Computed values

a learned potential, Reuss's bound at 300 K, on a structure that the potential relaxed and DFT didn't run on NaZr2TiN4 (Cmmm) finished: Reuss bulk modulus at 300 K from a machine-learning interatomic potential = 220.3 GPa
a learned potential, Reuss's bound at 300 K, on a structure that the potential relaxed and DFT didn't run on NaSc4P4 (P4/nmm, tetragonal) finished: Reuss bulk modulus at 300 K from a machine-learning interatomic potential = 53 GPa
PET-OMat, Reuss's bound at 300 K (on a structure that the potential relaxed and DFT didn't) run on CaLaAlO4 (I4mm) finished: Reuss bulk modulus at 300 K from a machine-learning interatomic potential = 152 GPa
PET-OMAD, Reuss's bound at 300 K (on a structure that the potential relaxed and DFT didn't) run on RbCuTe (P63/mmc) finished: Reuss bulk modulus at 300 K from a machine-learning interatomic potential = 26 GPa
a learned potential, Reuss's bound at 300 K, on a structure that the potential relaxed and DFT didn't run on LuCo4B4 (P42/n, tetragonal) finished: Reuss bulk modulus at 300 K from a machine-learning interatomic potential = 211 GPa
PET-OMat, Reuss's bound at 300 K (on a structure that the potential relaxed and DFT didn't) run on CuCoMn2O6 (P1, triclinic) finished: Reuss bulk modulus at 300 K from a machine-learning interatomic potential = 153 GPa
a learned potential, Reuss's bound at 300 K, on a structure that the potential relaxed and DFT didn't run on Ni2In3 (P-3m1) finished: Reuss bulk modulus at 300 K from a machine-learning interatomic potential = 102 GPa
PET-OMAD, Reuss's bound at 300 K (on a structure that the potential relaxed and DFT didn't) run on Zr2PN (P63/mmc, hexagonal) finished: Reuss bulk modulus at 300 K from a machine-learning interatomic potential = 166 GPa
a learned potential, Reuss's bound at 300 K, on a structure that the potential relaxed and DFT didn't run on MgPd6CuB (F-43m, cubic) finished: Reuss bulk modulus at 300 K from a machine-learning interatomic potential = 158.5 GPa
a learned potential, Reuss's bound at 300 K, on a structure that the potential relaxed and DFT didn't run on Zr3Nb2Sn4 (P63/mcm, hexagonal) finished: Reuss bulk modulus at 300 K from a machine-learning interatomic potential = 125.4 GPa
a learned potential, Reuss's bound at 300 K, on a structure that the potential relaxed and DFT didn't run on KBaBi (Pnma, orthorhombic) finished: Reuss bulk modulus at 300 K from a machine-learning interatomic potential = 19 GPa
a learned potential, Reuss's bound at 300 K, on a structure that the potential relaxed and DFT didn't run on Cu2ZnGa (Pnma, orthorhombic) finished: Reuss bulk modulus at 300 K from a machine-learning interatomic potential = 107.1 GPa
a learned potential, Reuss's bound at 300 K, on a structure that the potential relaxed and DFT didn't run on LiZr2S4 (Fd-3m, cubic) finished: Reuss bulk modulus at 300 K from a machine-learning interatomic potential = 63 GPa
a learned potential, Reuss's bound at 300 K, on a structure that the potential relaxed and DFT didn't run on La3Au3Sb4 (I-43d, cubic) finished: Reuss bulk modulus at 300 K from a machine-learning interatomic potential = 85.2 GPa
PET-OMAD, Reuss's bound at 300 K (on a structure that the potential relaxed and DFT didn't) run on Nb4SnC2As (P-6m2, hexagonal) finished: Reuss bulk modulus at 300 K from a machine-learning interatomic potential = 164 GPa
PET-OMAD, Reuss's bound at 300 K (on a structure that the potential relaxed and DFT didn't) run on ZrAgAl (F-43m, cubic) finished: Reuss bulk modulus at 300 K from a machine-learning interatomic potential = 103 GPa